Simulation summary

conversion of adsorbed N<sub>2</sub>H<sub>4</sub> to 2 NH<sub>2</sub> adsorbates on acac/Rh(111) at a surface ligand density of 1.3 nm⁻², 1.57 nm² cell, acac: acetylacetonate / harmonic transition-state theory on r²SCAN+rVV10//rev-vdW-DF2 (remark: the same calculation in rev-vdW-DF2 missed its lab check on clean surfaces' barriers; the slab's lower magnetic state isn't used) / log10 of the forward rate constant in s⁻¹ (200 °C) 7.9 / log10 of the forward rate constant in s⁻¹ (300 °C) 8.9 / log10 of the forward rate constant in s⁻¹ (400 °C) 9.6 / log10 of the backward rate constant in s⁻¹ (300 °C, per site at unit coverages) -2.7
gas-phase dissociation EtCOMe → CH3CH2C(O)CH2 + H, parent molecule: 2-butanone / B2GP-PLYP-D3(BJ)//ωB97X-D3(BJ) (remark: not checked against measurements) / bond dissociation energy at 0 K 4.03 eV
Si(111), with one F on each top Si atom, surface F atom (bonded to Hf of the adsorbate; 0.1 Å above the adsorbate-free surface's top heavy atom) beside reacted HfCl4 (split into Cl3FHf (with F from the slab, on F) and Cl (on Si)), coverage 0.87 per nm² / r²SCAN+rVV10 (remark: an idealized termination; other products may be lower) / bond length F-Hf (to the adsorbate) 1.93 Å
[Cr(OH)<sub>3</sub>(H<sub>2</sub>O)<sub>3</sub>](aq), octahedral, S = 3/2 / ωB97M-V/SMD//B3LYP-D4 with 12 explicit outer waters / mean total intrinsic atomic orbital charge on the outer waters -0.12 e
aqueous-phase Si–Br bond breaking induced by the HF<sub>2</sub>⁻ ion in SiH<sub>2</sub>(SiH<sub>3</sub>)–Br (model cluster for halogen-etched silicon), extra explicit waters: 3, etchant: 1 M, mechanism: associative / r²SCAN-D4/SMD//B3LYP-D4 (remark: this method missed its lab check; the change with temperature is unreliable; rough, as its top isn't a saddle) / log10 of the Eyring rate per bond in s⁻¹ (80 °C, 1 mol/L of etchant) 7.1
proton bound to O at the 180° domain wall on (11-20) in R3c LiTaO3, Y-wall geometry, charge state +1, defect at (0.625, 0.875, 0.25) in the paraelectric parent's rhombohedral setting, one defect per 81 Å² of wall area / r²SCAN on r²SCAN+rVV10 geometries (remark: not checked against measurements) / barrier for the same area of wall without the defect 0.116 eV
amorphous form of InGaZnO<sub>4</sub>, O atom (bonded to 2 In, 1 Ga and 1 Zn; 3.44 Å from the defect) at interstitial H (charge +1; as a hydroxyl; nearest metals Ga at 2.3 Å, Zn at 2.6 Å, In at 2.8 Å, In at 2.9 Å and In at 3.0 Å) / HSE06 on r²SCAN geometries (remark: such values missed their lab check; a learned potential made the glass; includes a lasting rearrangement of the glass; the sign means little, as η is near 1) / quadrupole coupling C_Q of ¹⁷O 3.29 MHz
Ni in place of one Si atom in the top plane of the Co/Si-terminated CoSi(100) surface / RPBE on rescaled rev-vdW-DF2 geometries (remark: the same calculation in rev-vdW-DF2 missed its lab check on pure metals; magnetic, but relaxed without spin) / segregation energy (from the like site 4.4 Å deep, negative if this site is favored) 0.06 eV
niobium (space group Im-3m, #229), Os substituting for Nb at the unstable stacking fault for 1/2[1-11] slip on (110) / r²SCAN (remark: not checked against measurements) / segregation energy (on the site nearest the fault plane, negative if bound) 0.362 eV / segregation energy (on the lowest site near the fault, negative if bound) 0.007 eV / change in the fault energy per 1% of sites (estimated for a dilute random solution) 21.1 mJ/m²
α-quartz silica (space group P3<sub>2</sub>21, #154), carbon substitutional on oxygen paired with a sulfur substitutional on oxygen, charge 0, atom: Si with 3 O at 1.60 to 1.62 Å and 1 S at 2.23 Å, 2.2 Å from the defect / r²SCAN / Bader charge of Si (ground state) 3.06 e / change in the Bader charge of Si (from the perfect crystal) -0.17 e
Dy2O3 (space group Ia-3), Si on O's site / DD-RSH-CAM (remark: this charge state isn't settled) / distance from the Si atom to its nearest neighbour, O (charge +3) 1.65 Å / displacement of the Si atom from the lattice site (charge +3) 2.46 Å / distance from the Si atom to its nearest neighbour, O (charge 0) 1.79 Å / displacement of the Si atom from the lattice site (charge 0) 1.47 Å / distance from the Si atom to its nearest neighbour, Dy (charge -2) 2.53 Å / displacement of the Si atom from the lattice site (charge -2) 0.88 Å
antipolar o-Hf<sub>0.5</sub>Zr<sub>0.5</sub>O<sub>2</sub> (Pbca) with 6.25% La cation substitution compensated by 1.56% vacancies on the O sublattice, zero pressure, one Hf<sub>15</sub>Zr<sub>15</sub>La<sub>2</sub>O<sub>63</sub> SQS / r²SCAN+rVV10 / volume per cation site 33.93 Å³
hafnon (hafnium silicate), interstitial hydrogen atom, net magnetization 0 μB (q = +1), 1 μB (q = 0) / HISS (remark: one charge is never the lowest (negative U); one vibration describes it poorly; such values missed their lab check) / Huang Rhys factor (charge +1, from the geometry of charge 0) 50 / effective phonon energy (charge +1, along the +1/0 configuration coordinate) 100 meV / Huang Rhys factor (charge 0, from the geometry of charge +1) 26 / effective phonon energy (charge 0, along the +1/0 configuration coordinate) 45 meV / emission width at 0 K (hole capture at charge 0) 0.73 eV
C dangling bond (three Si back bonds) near the interface of SiO<sub>2</sub> with the polar faces of 4H-SiC, 0.8 Å into the 4H-SiC from interface 2, the C face, (000-1), of 4H-SiC against SiO2, total charge 0, reaction: C• + H2 → C-H + H / r²SCAN+rVV10 + transition-state theory with a kT/h prefactor (remark: one path at one site in one model; the same calculation in HSE06 missed its lab check) / log10 of the zero-point-corrected forward rate per second (at 125 °C) 5.3 / log10 of the zero-point-corrected forward rate per second (at 400 °C) 8.6 / log10 of the zero-point-corrected reverse rate per second (at 125 °C) 7.7 / log10 of the zero-point-corrected reverse rate per second (at 400 °C) 10.0
the reaction SiH2Br* → SiHBr* + H* on Si-terminated Mo3Si(110) / RPBE//rev-vdW-DF2 / activation barrier from the adsorbed reactant 0.52 eV
KAu<sub>4</sub>In<sub>6</sub> (space group P-6m2, #187), geometry optimized at the r²SCAN level / r²SCAN + Boltzmann transport with a constant relaxation time (remark: this method missed its lab check on Hall coefficients for a constant mean free path) / ordinary weak-field Hall coefficient at 295 K (negative if electron-like) (field along a) 1.96 ×10⁻¹⁰ m³/C / ordinary weak-field Hall coefficient at 295 K (negative if electron-like) (field along c) 7.13 ×10⁻¹⁰ m³/C / ordinary weak-field Hall coefficient at 295 K (negative if electron-like) (averaged over directions) 3.69 ×10⁻¹⁰ m³/C
amorphous ternary oxide containing indium and gallium in a mole ratio of 3 to 1, In atom (bonded to 6 O; 2.56 Å from the defect) at an O vacancy (charge +2; the missing O was bonded to 4 In and 1 Ga; nearest metals Ga at 2.2 Å, In at 2.2 Å, In at 2.4 Å, In at 2.5 Å and In at 2.6 Å) / LAK on r²SCAN geometries (remark: such values missed their lab check, which had only other elements; a learned potential made the glass; includes a lasting rearrangement of the glass) / quadrupole coupling C_Q of ¹¹⁵In -201 MHz
scandium trialuminide (space group Pm-3m, #221), indium substitutional on aluminum / PBEsol on r²SCAN geometries (remark: not checked against measurements) / solution energy (against bulk In and bulk Al) 0.39 eV
exchange reaction GaF<sub>3</sub>(g) + AlI<sub>3</sub>(g) → GaF<sub>2</sub>I(g) + AlFI<sub>2</sub>(g) / CCSD(T)//ωB97X-D3(BJ) (remark: not checked against measurements) / reaction enthalpy at 298 K -83.5 kJ/mol
the gas-phase dissociative ionization e⁻ + SnF4(PMe3) → SnF4⁺ + PMe3 + 2 e⁻ / B2GP-PLYP-D3(BJ)//ωB97X-D3(BJ) (remark: not checked against measurements) / thermochemical threshold energy at 0 K 15.74 eV
H-Ge(111) surface with each top Ge atom singly terminated, etch step (*Ge)GeF3 + HF(g) → *GeH + GeF4(g) (HF breaking the last Ge-Ge back bond; once the site has reacted with 2 HF), in-plane cell area of 1.25 nm² / r²SCAN+rVV10 (remark: this method missed its lab check on barriers; a barrierless path may exist; other bonds change too) / activation barrier (from the adsorbed state) 1.98 eV / transition-state energy (relative to the separated reactants) 1.57 eV
anatase TiO2 with 2 Dy for Ti and 1 O vacancy in 12 formula units, lowest arrangement found, stress-free, space group P1, the ideal anatase cell's axes a ≤ b / PBEsol on r²SCAN+rVV10 geometries (remark: this method missed its lab check; the anatase cell is partly reconstructed) / optical permittivity along a 6.00 / optical permittivity along b 5.74 / optical permittivity along c 6.01
substrate-free Hf<sub>0.5</sub>Zr<sub>0.5</sub>O<sub>2</sub> film with a thickness of 6 cation layers, cut parallel to the (010) plane of the polar Pca21 crystal, peroxo species formed by adding 2 O to each surface of a 27 Å² cell, c-axis polarization, Hf and Zr occupying alternate cation planes / r²SCAN on r²SCAN+rVV10 geometries (remark: not checked against measurements) / surface energy (mean of both faces, relative to the crystal and free O2 at 0 K) 2.1 J/m² / energy relative to the bulk monoclinic (P21/c) phase and free O2 at 0 K 647.1 meV per cation / energy of the crystal that it was cut from relative to the bulk monoclinic (P21/c) phase 54.6 meV per cation / energy change from the bare film (per O added as a peroxide, taking up O2, negative if favorable) 0.152 eV / magnitude of the difference between its faces' vacuum levels 0.01 eV
first transition state in the aqueous cleavage of the Si-Si bond of Si(GeH3)2(OH)-SiH3 (a cluster model of SiGe) by water, 3 further explicit waters, in pure water, direct path with no adduct; at this point: Si-O forms, Si-Si breaks and H transfer / B3LYP-D4/C-PCM / Si-Si distance (bond to the leaving group) 3.469 Å / magnitude of the imaginary frequency 68 cm-1 / Si-O distance (forming bond) 1.702 Å / angle between the forming bond and the bond to the leaving group 170 degrees
polar orthorhombic (Pca21) Hf0.5Zr0.5O2, (111) film at -1% biaxial strain, one quasi-random Hf16Zr16O64 cell, uniform polarization reversal with the polar and spacer layers swapping roles / HSE06 on r²SCAN+rVV10 geometries / calculated band gap (at the transition state) 6.0 eV
amorphous HfO<sub>2</sub> with 6.7 OH/nm², H2O adsorbed on a full inhibitor layer of trichloro(propyl)silane (bound by Si(nPr)Cl3 + H* → SiC3H7Cl2* + HCl; 2.5 per nm²), supercell area 1.19 nm², p<sub>gas</sub> = 10 Pa / transition-state theory on ωB97M-V//r²SCAN+rVV10 (remark: r2SCAN+rVV10 missed its lab check on layers' densities and losses; one patch of a glass that a learned potential made) / log10 of the equilibrium fractional coverage by the intact molecule, ignoring reactions (250 °C) -4.6
gaseous In(iPr-fmd)2⁺, singlet, cation of: bis(N,N'-diisopropylformamidinato)indium / ωB97X-D3(BJ) / In-N distance (center to ligand) 2.126 Å / smallest N-In-N angle 63 degrees / largest N-In-N angle 137 degrees
ReS⁺ formation from gas-phase ReS<sub>2</sub> (e⁻ + ReS<sub>2</sub> → ReS⁺ + S + 2e⁻) / r²SCAN-D4//ωB97X-D3(BJ) (remark: not checked against measurements) / thermochemical threshold energy at 0 K 13.34 eV
third transition state for cleavage of the Ge–O bond in the GeO<sub>2</sub> cluster model Ge(OH)F<sub>2</sub>-OGe(OH)<sub>3</sub> by HF<sub>2</sub>⁻ in aqueous solution, 3 further explicit waters, etchant at 1 mol/L, associative path; at this point: H transfer / ωB97M-V/SMD//B3LYP-D4 / Ge-O Wiberg bond order (bond to the leaving group) 0.46 / intrinsic atomic orbital charge on the central Ge 1.82 e / intrinsic atomic orbital charge on the leaving O -0.86 e
HF adsorbed on W(110), with half a layer of O in threefold hollows (2×1), coverage 0.88 per nm², intact / RPA@PBEsol//r²SCAN+rVV10 (remark: not checked against measurements) / adsorption energy (negative if bound) -0.18 eV
β-Si3N4 (space group P63/m), Re on Si's site, net spin 0 μB at charge -3 and 1 μB at charge -4 / DD-r²SCAN (remark: one charge is never the lowest (negative U); an unsure charge correction; such values missed their lab check) / vertical photoionization energy (electron release from charge -4) 2.26 eV / vertical emission energy if radiative (hole capture at charge -4) 4.69 eV
Gd-substituted wurtzite Al<sub>0.67</sub>Sc<sub>0.33</sub>N (2.08% cation-site substitution), zero pressure, one Al<sub>31</sub>Sc<sub>16</sub>GdN<sub>48</sub> SQS / r²SCAN+rVV10 / effective coordination number of Al 4.0 / mean bond length of Al 1.910 Å / effective coordination number of Sc 4.0 / mean bond length of Sc 2.076 Å / effective coordination number of Gd 3.9 / mean bond length of Gd 2.220 Å